Calculations on a (011) slab of lanthanum phosphide LaP7 (P21/c) (terminated by P (out of LaP2) over half a layer of P, 2 P, LaP (out of LaP2) and 2 P, from the bulk band edges) with DFT-r2SCAN yield an E_vac − E_VBM of 5.4 eV.
With DFT-r2SCAN, we obtain for a (012) slab of bismuth gallium oxide BiGaO3 (Pcca) (terminated by 2 O over BiGa) a surface energy γ of 0.7 J/m2.
Calculations on v_Te in Se5Te (C2) (in the growth that favours it most) with r2SCAN+rVV10 with HSE06 band edges (remark: further charges may be stable; From another starting structure this defect rearranged the whole cell, so a lower form exists, its energies are upper limits, and its levels may be wrong) yield a charge-state +2 formation energy (EF at the VB maximum) of 1.15 eV, a charge-state +1 formation energy (EF at the VB maximum) of 1.15 eV, a charge-state 0 formation energy (EF at the VB maximum) of 1.46 eV, a charge-state -1 formation energy (EF at the VB maximum) of 1.66 eV and a charge-state -2 formation energy (EF at the VB maximum) of 2.33 eV.
With r2SCAN+rVV10, we obtain for BiCO3 (R-3m) a cell volume per atom of 13 Å³/atom.
With DFT-r2SCAN, we obtain for ordered NiGe0.5Si0.5(110) (Pmc21) (terminated by GeSi over 2 Ni) a change in distance of the outermost Ge atoms from the slab midplane on relaxation of 0.04 Å and a change in distance of the outermost Si atoms from the slab midplane on relaxation of -0.26 Å.
With DFT-HSE06, we obtain for tetragonal perovskite strontium tantalum oxynitride(101) (terminated by half a layer of SrN over O, from the bulk band edges) a CBM depth below vacuum of 3.5 eV.
With DFT-r2SCAN, we obtain for intermetallic Co3Ni8(31-2) (C2/m) (terminated by Co3Ni8 over Co3Ni8) a workfunction of 5.0 eV.
Calculations on O_i in barium yttrium oxide Ba2Y2O5 (C2/m) with r2SCAN with HSE06 band edges (remark: further charges may be stable) yield a no. of unpaired e⁻ (charge 0) of 0.00, a no. of unpaired e⁻ (charge -1) of 1 and a no. of unpaired e⁻ (charge -2) of 0.00.
With DFT-r2SCAN, we obtain for a (100) slab of yttrium magnesium silicide Y2MgSi2 (P4/mbm) (terminated by Mg over Si and, on the other side, terminated by Si over Y) a mean surface excess energy per unit area of 1.42 J/m2 and an isotropic part of the mean tensile surface stress of 0.8 N/m.
Calculations on Zr migration by the interstitial mechanism in SiC (F-43m) (3C, charge +4) with DFT-r2SCAN (remark: In r2SCAN a form with the displaced host atom further from the guest, or the host further rearranged, lies up to 0.5 eV below the lowest compact form) yield an E_mig for 3D diffusion of 2.89 eV.
With r2SCAN+rVV10 with HSE06 band edges, we obtain for interstitial Se in Cd2ZnSe3 (Imm2) a no. of unpaired e⁻ (charge +2) of 0.00, a no. of unpaired e⁻ (charge +1) of 1 and a no. of unpaired e⁻ (charge 0) of 0.00.
Calculations on Ba_i in barium zinc antimonide Ba2ZnSb2 (Ibam) (in the growth that favours it most) with r2SCAN+rVV10 with HSE06 band edges (remark: further charges may be stable) yield a charge-state +2 formation energy (EF at the VB maximum) of 1.90 eV, a charge-state +1 formation energy (EF at the VB maximum) of 2.60 eV and a charge-state 0 formation energy (EF at the VB maximum) of 3.37 eV.
Calculations on the (010) surface of Cd4Te3S (Pmm2) (ending in CdS over CdTe, from the bulk band edges) with DFT-HSE06 yield a CBM depth below vacuum of 4.3 eV.
With r2SCAN with HSE06 band edges, we obtain for P vacancy in Ca2P2S6 (P21/c) (in the growth that favours it most) a defect formation energy with EF halfway between the VBM and CBM of 1.70 eV.
Calculations on ordered In0.875Ga0.125P (F-43m) with r2SCAN+rVV10 with HSE06 band edges yield a p-type pinning energy E_pin(p) − E_VBM of -0.38 eV and an EC − EF at the n-type dopability limit of -0.68 eV.
Calculations on Zr on La's site in LaTa3O9 (Pnma) (in the growth that favours it most) with r2SCAN with HSE06 band edges (remark: further charges may be stable) yield a defect formation energy with EF halfway between the VBM and CBM of -0.10 eV.
With DFT-r2SCAN, we obtain for a dilute Cu solute in Ti5Al2C3 (R-3m) (remark: it replaces Al) a solution energy at the solubility limit of 1.04 eV and a ΔV of -1.9 Å³ per solute atom.
With r2SCAN with HSE06 band edges, we obtain for H_i in lithium tantalum niobium oxide Li8TaNb7O24 (R3) a trap level Et − Ev (0/+) of 4.31 eV and a trap depth Ec − Et (0/+) of 0.73 eV.
Calculations on the (010) surface of Ag3AsS4 (Pmn21) (ending in 2 S over 2 Ag) with DFT-r2SCAN yield a surface energy γ of 0.2 J/m2.
Calculations on neutral v_S in InPS4 (I-4) (S-rich) with DFT-r2SCAN yield a defect formation energy without geometry optimisation of 2.12 eV and a change in total magnetic moment of 0.0 μB.
Calculations on intermetallic Co7Ga(110) (Fm-3m) (terminated by half a layer of Co over Co3Ga) with DFT-r2SCAN yield a change in distance of the outermost Co atoms from the slab midplane on relaxation of -0.26 Å.
With r2SCAN+rVV10, we obtain for SeTeZr (C2/m) a single-layer electron affinity of 5.03 eV, a layer thickness between outermost atomic planes of 3.61 Å, a lattice strain on going from bulk to free-standing monolayer of 0.2 %, a stacking period per layer in the parent crystal of 6.54 Å and a shortest interlayer contact of 3.86 Å.
Calculations on a (011) slab of silver magnesium fluoride Ag2MgF8 (P21/c) (terminated by F over F (out of AgF), Ag (out of AgF), F and F, from the bulk band edges) with DFT-HSE06 yield a CBM depth below vacuum of 7.9 eV.
Calculations on Ti_Nb in GeNb2O6 (Cc) (site 4a at 0.16 0.25 0.38) with r2SCAN with HSE06 band edges yield a no. of unpaired e⁻ (charge +1) of 0.00, a no. of unpaired e⁻ (charge 0) of 1 and a no. of unpaired e⁻ (charge -1) of 0.00.